First-principles data

## the aqueous cleavage of the Si-O bond of Si(OSiH3)F2-OSiH3 (a cluster model of SiO2) by F⁻ with NH4⁺, 3 further explicit waters, etchant at 1 mol/L, its parts already together, associative path
PBE0-D3(BJ)/SMD//B3LYP-D4 results
remark: this method missed its lab check; in ωB97M-V/SMD it lies below a neighboring minimum, so is no barrier from that side
Gibbs free energy of the first transition state (Si-F bond formation) relative to the separated reactants at 25 °C: 22.1 kJ/mol
ΔG(isolated reactants → Si–O cleavage TS4) at 25 °C: 39.9 kJ/mol

## HF-induced splitting of GeF3-SnH3 (GeSn model cluster) at its Ge–Sn bond under aqueous conditions, 3 further explicit waters, etchant at 1 mol/L, associative path
ωB97M-V/SMD//B3LYP-D4 results
remark: this method missed its lab check; no saddle was found, so a constrained structure stands in for it; in ωB97M-V/SMD it lies below a neighboring minimum, so is no barrier from that side
Gibbs free energy of the first transition state (Ge-O bond formation) relative to the separated reactants at 25 °C: 30.9 kJ/mol

## F⁻-promoted Si–O bond hydrolysis of the SiO2 cluster model SiF3-OSiH3 in water, 3 further explicit waters, etchant at 1 mol/L, associative path
ωB97M-V/C-PCM//B3LYP-D4 results
remark: this method missed its lab check; no saddle was found, so a constrained structure stands in for it; in ωB97M-V/SMD it lies below a neighboring minimum, so is no barrier from that side
Gibbs free energy of the first transition state (Si-F bond formation) relative to the separated reactants at 25 °C: 27.6 kJ/mol

## aqueous cleavage of the Si-Si bond of Si(OH)-Si at a corner of a ten-atom cage cut from silicon and capped with H, as on a (111) face (a cluster model of silicon) by water, 3 further explicit waters, in pure water, associative path
ωB97M-V/C-PCM//B3LYP-D4 results
remark: this method missed its lab check; the vibrations don't confirm a saddle
activation free energy ΔG‡ from the isolated reactants to TS1 at 25 °C (H transfer with formation of the Si-O bond): 106.5 kJ/mol